First-principles data

Q: What does HSE06 + SOC give for BaSe2S (P-421m)?
A: The number density of carriers of each sign without doping at 900 K is 1.7e+15 per cm³.